DFT results

formula	system	method	remark	lower bound on log₁₀(r_TiN(100)/r_SiO2) at 350 °C	log10 of the TiN(100)/SiO2 uptake rate ratio, upper limit, at 350 °C
bare TiN(100) versus amorphous SiO2 with 4.1 OH per nm²	initial uptake of W(CO)6 after the inhibitor butanethiol (100 Pa; a layer with a one-molecule gap in each cell wherever it stays), 10 Pa precursor partial pressure	transition-state theory on rev-vdW-DF2//r2SCAN+rVV10 (no better than guessing on published processes)	this method missed its lab check on sticking probabilities; first steps on ideal surfaces, not a film's selectivity; one patch of a glass that a learned potential made; the limits are for a further step that takes 1 s or no time; the slab has a lower form; this approach missed its lab check on selectivity; uptake on TiN(100) may be too high	-18.3	-16.9